rhombohedral LaMo3B4O12 (space group R32) / r2SCAN+U / √⟨u²⟩ per Cartesian component for La at 0 K 0.036 Å / √⟨u²⟩ per Cartesian component for Mo at 0 K 0.033 Å / √⟨u²⟩ per Cartesian component for B at 0 K 0.052 Å / √⟨u²⟩ per Cartesian component for O at 0 K 0.059 Å